a free-standing (011) film of 8 cation layers cut from polar orthorhombic (Pca21) Hf0.5Zr0.5O2, polar axis c, Hf and Zr in alternate planes, with 2 × (F⁻ added on the positive face and O replaced by F on the negative face) per 37 Å² cell
functional: r2SCAN on r2SCAN+rVV10 geometries
remark: not checked against measurements; includes the effect of the field from its faces' net charge; the bare film is only metastable; it may have no barrier to the lower form; only metastable
ΔE_rxn per surface charge pair for bare slab + HF → modified slab + H₂O: -2.583 eV

4H-SiC, tungsten on the silicon site (W_Si), 4H polytype, quasi-cubic silicon site, q = +1, 1 unpaired spin, without phonon-carrier scattering, defect density 1e20 cm⁻³, orientation-averaged
functional: r2SCAN + T-matrix and Boltzmann transport
remark: this method missed its lab check on dopants that give free carriers; the defect's scattering is probably a little low; leaves out scattering by the defect's spin or reorientation; rough, as its electronic state depends on the k-points
lattice thermal conductivity κL at 300 K for a boundary mean free path of 20 nm: 24.1 W/(m K)
lattice thermal conductivity κL at 300 K for a boundary mean free path of 100 nm: 47.4 W/(m K)
lattice thermal conductivity κL at 300 K for a boundary mean free path of 1000 nm: 68.6 W/(m K)

NH₃* dissociating to NH₂* + H* on Ru(0001) at 3.1 Me-amd/nm², 1.59 nm² cell, Me-amd: N,N'-dimethylacetamidinate
functional: optB88-vdW//rev-vdW-DF2
remark: the same calculation in rev-vdW-DF2 missed its lab check on clean surfaces' barriers; the clean surface's cell may differ in width
ΔETS relative to the clean surface (gas-phase reference for both): 0.56 eV

bimolecular gas-phase exchange WH₃Cl₂ + SiH₄ → WH₄Cl + SiH₃Cl
functional: transition-state theory with Eckart tunneling on PW6B95-D3(BJ)//ωB97X-D3(BJ)
remark: not checked against measurements; strong spin-orbit coupling is left out
common logarithm of the high-pressure limiting rate coefficient in cm³ molecule⁻¹ s⁻¹ at 100 °C: -23.6
common logarithm of the high-pressure limiting rate coefficient in cm³ molecule⁻¹ s⁻¹ at 200 °C: -21.4
common logarithm of the high-pressure limiting rate coefficient in cm³ molecule⁻¹ s⁻¹ at 300 °C: -19.9
common logarithm of the high-pressure limiting rate coefficient in cm³ molecule⁻¹ s⁻¹ at 400 °C: -18.9

transition state of the gas-phase oxidative addition TaHCp2 + SiH4 → TaH2(SiH3)Cp2, triplet channel, reaction step 1 of 2
functional: ωB97X-D3(BJ)
absolute value of the imaginary frequency: 278 1/cm
internuclear distance R(H–Si) of the additional bond between the two reactant fragments: 2.06 Å
Mayer bond order of the additional H–Si bond between the two reactants: 0.19
overall charge on the first reactant's atoms by Hirshfeld (stockholder) partitioning: 0.21 e
summed atomic spin populations Σρ_spin of the reactant 1 fragment: 1.69

hexagonal NbN in No. 187, Oᵢ migration, at the highest-energy saddle point for 3D diffusion, O coordinated by 1 N and 2 Nb
functional: DFT (r2SCAN)
lower vibrational energy ħω of O perpendicular to the migration path (host atoms fixed): 64 meV
higher vibrational energy ħω of O perpendicular to the migration path (host atoms fixed): 85 meV

hydroxylated m-HfO₂(1̄11), 2.3 terminal OH nm⁻² and 2.3 bridging OH nm⁻², ordered monolayer of the silanetriol C4H12O3Si (O-H* + R-Si(OH)3 → O-Si(OH)2R* + H2O, R = butyl), Γ = 2.29 molecules nm⁻², 1/cell
functional: rev-vdW-DF2
remark: not checked against measurements; the silanes aren't cross-linked; protons moved, so the layer isn't quite the equation's product; includes a rearrangement of the surface
energy of reaction per attached molecule starting from the unfunctionalised substrate and the gas (negative if downhill): -1.79 eV
SAM formation energy per area vs the unfunctionalized surface and gas-phase precursor (favorable when negative): -4.1 eV/nm²

WOFI₃ + HI → WOI₄ + HF (gas-phase protonolysis)
functional: transition-state theory with Eckart tunneling on ωB97M-V//ωB97X-D3(BJ)
remark: this method missed its lab check on rates
base-10 logarithm of the high-pressure-limit probability of reaction per collision at 100 °C: -12.9
base-10 logarithm of the high-pressure-limit probability of reaction per collision at 200 °C: -11.3
base-10 logarithm of the high-pressure-limit probability of reaction per collision at 300 °C: -10.1
base-10 logarithm of the high-pressure-limit probability of reaction per collision at 400 °C: -9.3

silver interstitial in amorphous Ta₂O₅, q = +1 e, averaged over the simulation cells
functional: DFT (r2SCAN)
remark: not checked against measurements; a learned potential made the glass; a lower path may be missing
migration barrier over 10 Å from the lowest-energy site: 1.43 eV

F-covered amorphous SiO₂ (4.1 F atoms/nm²), ligand transfer F* + In(CH3)3 → CH3* + InF(CH3)2, which hands CH3 to a top Si atom (originally bonded to 3 O and 1 F), 1.45 nm² supercell
functional: RPBE//r2SCAN+rVV10
remark: not checked against measurements; one patch of a glass that a learned potential made; the surface is metastable, as it has a lower form
adsorption energy of the reactant in the initial state, negative when bound: 0.31 eV
ΔEr from isolated reactants to desorbed products: 0.01 eV
ΔE_rxn (separated reactants → adsorbed products, before desorption): 0.32 eV
desorption energy of the gaseous reaction product: -0.30 eV

the gas-phase protolysis WCl5 + CH3C(O)OH → W(CH3C(O)O)Cl4 + HCl
functional: ωB97X-D3(BJ)
W–O internuclear separation for the new bond in the first-listed product: 2.10 Å
Mayer bond order of the new W-O bond in the first product: 1.24
partial atomic charge (Hirshfeld) on W in product 1: 0.55 e
H-Cl bond length in the second product (bond formed by the reaction): 1.28 Å
BO_Mayer(H–Cl) of the new bond in product 2: 0.99

normal, non-defective Si-O bond near the interface of HfO₂/SiO₂ on silicon(110), 1.0 Å into the amorphous SiO2 from interface 1, the upper (110) face of Si against SiO2, total charge 0, reaction: among the atoms of Si-O + H2, a step that breaks H-H and forms O-H and Si-H
functional: r2SCAN + harmonic transition-state theory
remark: one path at one site in one model; a more direct path may be much lower; may include a change elsewhere in the stack; the reactants have a lower arrangement; only H's modes are counted, with one too many at the saddle; no tunnelling; not checked against measurements
deuterium kinetic isotope effect (kH/kD) on the forward rate constant at 125 °C: 0.7
deuterium kinetic isotope effect (kH/kD) on the forward rate constant at 400 °C: 1.0

alpha-Al₂O₃ in No. 167, calcium–lanthanum defect pair (Ca_Al–La_Al), lowest formation energy configuration for each q
functional: hybrid DFT (HSE06)
remark: the supercell may bias an open shell's anisotropy; not checked against measurements
defect level E(0/-1) − Ev, hydrostatic strain with ΔV/V₀ = -1.5%: 1.574 eV
defect level E(0/-1) − Ev, hydrostatic strain with ΔV/V₀ = +1.5%: 1.526 eV
Fermi level above EV at which the stable charge state changes between 0 and -1, with -2% biaxial strain in the (001) plane: 1.612 eV
Fermi level above EV at which the stable charge state changes between 0 and -1, with +2% biaxial strain in the (001) plane: 1.281 eV
(0/-1) charge transition level above the VBM at -1% strain under uniaxial stress along [100], most favorable defect orientation: 1.576 eV
(0/-1) charge transition level above the VBM at +1% strain under uniaxial stress along [100], most favorable defect orientation: 1.527 eV

crystalline GaP (F-43m) containing 6.25 S_P impurities per hundred P sites (1.5×10²¹ cm⁻³), periodic dopants in charge state q = 0, undoped lattice parameters from r2SCAN, w/o SOC
functional: TASK on r2SCAN geometries
remark: the same calculation in HSE06 missed its lab check; the sampled k-points may miss some valleys
conductivity effective mass of the undoped host with an equal electron concentration in jellium: 0.395 m_0
unscreened free-carrier plasma energy of the undoped crystal with as many electrons and a uniform neutralising background: 2.32 eV

reaction HfH(cyclo[CCHCHCHCH])CpCl* → HfH(cyclo[CCHCHCHCH])Cl* + (Cp)* on Hf/N-terminated HfN(100)
functional: r2SCAN+rVV10//rev-vdW-DF2
remark: this method puts whole depositions too far uphill
reaction energy with each species adsorbed separately: -0.10 eV

N vacancy near the SiO₂/polar-Al₀.₂₅Ga₀.₇₅N interfaces, 5.8 Å into the Al₀.₂₅Ga₀.₇₅N from interface 2 (N-face (0001̄) Al₀.₂₅Ga₀.₇₅N against SiO₂), site bonded to 2 Al + 2 Ga
functional: TASK
remark: one site in one model; includes a wider rearrangement of the stack; the same calculation in HSE06 missed its lab check
defect effective U parameter centered on charge state +1: 2.74 eV
defect effective U parameter centered on charge state 0: 0.21 eV